Simulation summary

compound; space group; theory; ΔE_f [eV atom⁻¹]
Cs3AsF6; Fm-3m, No. 225; WC; -2.5